Calculated properties

formula & space group & system & method & ionization potential [eV] & lab value \\
\hline
MnSn$_4$Te$_5$(100) surface & I4, no. 79 & SnTe termination above MnTe, from the bulk band edges & DFT-HSE06 & 4.31 & - \\
SrGeO$_3$(001) surface & P-1, no. 2 & 2 Sr termination above a half layer of O and O, from the bulk band edges & DFT-r2SCAN & 4.88 & - \\
C40 CrSi$_2$(10-11) surface & - & 2 Si termination above Si, from the bulk band edges & DFT-HSE06 & 5.02 & - \\
SnSb$_2$Te$_4$(10-14) surface & R-3m, no. 166 & a half layer of Sn termination above Te, from the bulk band edges & DFT-HSE06 & 4.53 & - \\
chalcopyrite BeSnAs$_2$(110) surface & - & As termination above BeSn, from the bulk band edges & DFT-HSE06 & 5.26 & - \\
BaMo$_3$O$_{10}$(001) surface & P2$_1$/c, no. 14 & O termination above O and Ba, from the bulk band edges & DFT-r2SCAN & 7.05 & - \\
NiV$_2$O$_6$(110) surface & P-1, no. 2 & O termination above a half layer of O, O, V and V$_2$O$_2$, from the bulk band edges & r2SCAN+U & 8.47 & - \\
Sr$_3$Y(BO$_3$)$_3$(31-42) surface & R-3, no. 148 & O termination above O, O and BO, from the bulk band edges & DFT-r2SCAN & 5.73 & - \\
Na$_2$UO$_2$(BO$_3$) & Cmcm, no. 63 & (100)-oriented surface, NaO termination above UO$_3$B, from the bulk band edges & DFT-HSE06 & 5.14 & - \\
Sc$_2$TeS$_2$(010) surface & Immm, no. 71 & Sc$_2$TeS$_2$ termination above Sc$_2$TeS$_2$, from the bulk band edges & DFT-HSE06 & 5.67 & - \\
Te & R-3 & (02-21) surface, ending in Te over Te, from the bulk band edges & DFT-HSE06 & 5.19 & Te (P3121): ionisation energy 4.9 eV (photoemission threshold) \\
Ag$_2$W$_2$O$_7$(011) surface & P-1, no. 2 & Ag termination above O, from the bulk band edges & DFT-HSE06 & 6.25 & - \\